crystal & symmetry & method & result & measured \\
\hline
hexagonal AlGaY & P-6m2 & DFT (PBE) & magnetization M 0.00 Bohr magnetons per atom & - \\
orthorhombic iodine (I) & Immm & r2SCAN+D3 & calculated density 5.10 g/cc; E_hull (compound itself excluded from the hull) 89 meV per atom; electronic DOS g(E_F) 0.48 per eV per atom & I2 (orthorhombic, Cmce): density 4.93 g/cm³ (293 K) \\